Computed values

RPBE on rescaled PBEsol geometries run on elemental ruthenium (space group P6_3/mmc, hexagonal), triangular Ru islands of 15 atoms on the (0001) surface, one monolayer in height, in registry with no stacking fault, not reconstructed, 6×6 periodic cell, perimeter of type A steps (square microfacets) for one and type B steps (triangular microfacets) for the other (remark: not checked against measurements; includes the corners and the periodic images) finished: E(A-step island) − E(B-step island) = 1588 meV, energy difference between A-step and B-step islands (EA − E_B) per atomic spacing of perimeter = 96.6 meV